DFT results

According to r2SCAN meta-GGA, a GaLaZn(0001) slab (space group P6₃/mmc) has a specific surface energy of 1.2 J/m2.